DFT results

crystal & symmetry & system & functional & remark & average electron effective mass [m_0] \\
\hline
hexagonal InNbC₂ & P6₃mc, no. 186 & - & GGA-PBE & - & 0.47 \\
orthorhombic ScAl₂N₃ & Cmc2₁, no. 36 & - & GGA-PBEsol & - & 0.85 \\
hexagonal Pb₅HgS₆ & P6̄m2, no. 187 & - & r²SCAN & - & 0.35 \\
rhombohedral Hf₃SSe₅ & R3, no. 146 & biaxially strained by -0.5% in the (0001) plane & optB88-vdW & - & 0.48 \\
vacancy-ordered double perovskite Rb₂SnBr₆ & - & biaxially strained by -2.25% in the (001) plane & GGA-PBEsol & - & 0.28 \\
moschelite (HgI) & - & uniaxial ε_[100] = +1.5%, ε⊥ = 0 & LDA & - & 0.15 \\
rhombohedral MgB₂ZrO₆ & R3̄, no. 148 & (0001) biaxial strain, ε∥ = -2.25%, ε⊥ = 0 & GGA-PBEsol & doubtful & 2.32 \\
α-GeSe & Pnma & +1.5% uniaxial strain along [001] & rSCAN & - & 0.26 \\
orthorhombic Si₂GeO₆ & C222, no. 21 & biaxially strained by +2.25% in the (001) plane & GGA-PBEsol & - & 0.53 \\
orthorhombic Tl₆SiGeF₁₄ & Cmmm, no. 65 & at 4.5 GPa & r²SCAN & - & 0.48 \\
rhombohedral PbCdSSe & R3m, no. 160 & - & revPBE+D3(BJ) & - & 0.22 \\
Sr2HfTiO6 & Pmm2 & - & GGA-PBE & - & 1.30 \\
monoclinic ordered Hf₀.₅Ti₀.₅O₂ & P2/c, no. 13 & uniaxial strain ε = -0.5% along [001] & GGA-PBE & doubtful: the differences between the cells may be largely numerical noise or rounding & 3.53 \\
hexagonal Li₆ZnS₄ & P6₃mc, no. 186 & - & PBE+U & - & 0.37 \\
rhombohedral SnHgS₂ & R3m, no. 160 & - & LDA & - & 0.22 \\
tetragonal ScTiTaO₆ & P4₂nm, no. 102 & - & LAK & - & 2.27 \\